Calculated properties

- MgPd8 (110) surface (I4/mmm), 11.7 Å film: GGA-PBEsol DOS near E_F (about ±0.2 eV) 1.286 states/eV per atom
- Na2NiPbO4 (P2/m), substitutional fluorine on the oxygen site (F(O)) (next to 3 Na, 2 Ni and 1 Pb), 12.5% F: LDA+U (remark: doubtful: the moment doesn't fit the electron count, so bands are partly filled on this k-mesh) cell spin magnetic moment 4.263 Bohr magnetons, largest on-site spin moment 1.688 Bohr magnetons
- Rh2Pd7 (P-31m): rev-vdW-DF2 DOS near E_F (about ±0.4 eV) 1.762 states/eV per atom
- LaPt2Ga (P6_3/mmc): HSE DOS near E_F (about ±0.2 eV) 0.395 states/eV per atom
- CaNbSi2O7 (C2), neutral silicon vacancy defect (Vac(Si)), 33-atom cell, from the pure elements: r²SCAN formation energy 4.12 eV
- NaLiO2 (11-20) surface (P6_3/mmc), 4.9 Å film: r2SCAN+D4 computed band gap E_g 2.21 eV
- Zr3Ta2Ge3 (P6_3/mcm), neutral tantalum vacancy defect (Vac(Ta)), 32-atom cell: MS-B86bl DOS near E_F (about ±0.4 eV) 0.532 states/eV per atom
- Ag2Cu7 (R-3): r²SCAN atomic volume 12.9 Å³/atom
- Ga4AlP3As2 (R3m), (11-20) surface, 7.8 Å film: GGA-PBEsol computed smallest direct gap 1.459 eV
- Cu2PdGeSe4 (I-42m): GGA-PBEsol DOS near E_F (about ±0.4 eV) 0.556 states/eV per atom
- SnGe2Te3 (P3m1), neutral Ge vacancy (site 2 of 2), 24-atom cell, from the pure elements: r2SCAN+rVV10 (remark: doubtful) formation energy 0.13 eV
- AuCoS2 (010) surface (P2/c), 16.6 Å film: r2SCAN+rVV10 surface energy 0.93 J/m2
- La2Te5 (P2_1/m), substitutional selenium on the tellurium site (Se(Te)) (site 5 of 5), 1 in 20: MVS DOS near E_F (about ±0.4 eV) 0.212 states/eV per atom
- Sc3NiCu2 (Cmmm), neutral scandium-on-copper antisite defect (Sc(Cu)), 24-atom cell, from the pure elements: r2SCAN+rVV10 formation energy 1.74 eV
- beta-MoB2 (R-3m), Cu substituting for Mo, 1 in 8: HSE DOS near E_F (about ±0.4 eV) 0.214 states/eV per atom
- Ba2SeTe (R-3m): r²SCAN unit-cell parameter a 4.840 Å, c-axis length 23.80 Å